DFT results

Formula	Space group	Case	Method	Remark	Result
GaAl4As5	Imm2	(100) surface, 8.0 Å film	GGA-PBE	-	VBM depth below vacuum 5.32 eV
rock salt ScS	Fm-3m, cubic	(110) facet, 14.6 Å thick film	r²SCAN	-	work function 2.96 eV
Heusler Ni2MnSn	Fm-3m	(110) surface, 6.3 Å film	GGA-PBE	-	density of electronic states g(E) within roughly 0.2 eV on either side of the Fermi level 0.589 states/eV per atom; DOS spin polarization near EF -11.11 %; largest local spin magnetic moment μ_spin 3.840 μ_B
SiGe2N4	I-42d	-	HSEsol	doubtful: it includes the strain energy of another functional's geometry	ΔH_mix relative to Si3N4 (I-43d) and Ge3N4 (I-43d) -4.452 meV atom⁻¹
InGaP2	P3m1	Zn substituting for In (site 3 of 3), 1 in 9	PET-OMat-S (machine-learned potential)	-	substitution energy E_sub 0.19 eV
SnPtS2Se2	P2/m, monoclinic	two-dimensional crystal, 1 monolayer	PBE0@PBE	-	computed band gap 2.68 eV
Zr2GeSiO8	I-4, tetragonal	-	GGA-PBE	doubtful	E_f -2.80 eV/atom
fluorite-type PtSn2	Fm-3m, cubic	substitutional gallium impurity at the tin site (GaSn), 1-in-16 replacement	GGA-PBEsol	-	density of electronic states g(E) within roughly 0.4 eV on either side of the Fermi level 0.317 states/eV per atom
In2AsP	P-4m2, tetragonal	-	r²SCAN0	-	computed band gap 2.10 eV
HfZr2N3	P-3m1, trigonal	neutral vacant hafnium site (VHf), 36-atom supercell, referenced to the pure elements	PET-OMat-S (machine-learned potential)	-	formation enthalpy 2.81 eV
BaSrZr2O6	I-42m	(100) surface, 11.8 Å film	GGA-PBE	-	electron affinity (EA) 2.22 eV
antifluorite Na2O	-	neutral vacant oxygen site (VO), 48-atom supercell, O-rich conditions	rev-vdW-DF2	doubtful: it includes the strain energy of another functional's geometry	formation enthalpy 5.28 eV
γ-GaSe	R3m	neutral Se-on-Ga antisite (site 1 of 2), under +2% of biaxial strain in the (0001) plane, 28-atom cell, Se-rich	PBEsol+D3	doubtful: it includes the strain energy of another functional's geometry	formation enthalpy 1.26 eV
C15 SrPt2	-	neutral vacant platinum site (VPt), supercell size: 24 atoms	GGA-PBEsol	-	density of electronic states g(E) within roughly 0.4 eV on either side of the Fermi level 0.545 states/eV per atom
KCaCO3F	P-6m2, hexagonal	(11-20) facet, 7.7 Å thick film	r²SCAN	-	computed minimum direct energy gap 4.523 eV
PtCuAl4	R-3m, rhombohedral	neutral interstitial copper (Cu(i)), supercell size: 24 atoms	r²SCAN	-	max. displacement of host atoms 0.080 Å
SnO2	Cmmm	neutral O vacancy (site 1 of 2), under -2.4% of biaxial strain in the (110) plane, 24-atom cell, O-rich	LDA	doubtful: it includes the strain energy of another functional's geometry	formation enthalpy 4.55 eV
scheelite-type CaSeO4	-	substitutional hydrogen impurity at the oxygen site (HO), 1-in-16 replacement	r²SCAN	-	substitution energy E_sub 3.42 eV
ZnAl2	P-3m1, trigonal	substitutional gallium impurity at the aluminum site (GaAl), -3% biaxial strain in the (0001) plane (cubic {111}), 25% Ga substitution	GGA-PBEsol	-	density of electronic states g(E) within roughly 0.4 eV on either side of the Fermi level 0.352 states/eV per atom
K3P	P63/mmc, hexagonal	(0001) facet, 20.3 Å thick film	PET-OMat-S (machine-learned potential)	-	surface formation energy 0.19 J/m^2
MnRuO3	R3c	-	GGA-PBE	-	density of electronic states g(E) within roughly 0.4 eV on either side of the Fermi level 0.478 states/eV per atom; DOS spin polarization near EF 70.22 %; largest local spin magnetic moment μ_spin 3.006 μ_B
Fe3Co2	Fmmm, orthorhombic	(010) facet, 7.9 Å thick film	GGA-PBEsol	-	largest local spin magnetic moment μ_spin 2.843 μ_B
Ta2GeTe	Imm2, orthorhombic	(010) facet, 3.6 Å thick film	GGA-PBE	-	work function 4.43 eV
B1 AlN	-	(001) facet, 8.1 Å thick film	PET-OMAD-S (machine-learned potential)	-	surface formation energy 1.50 J/m^2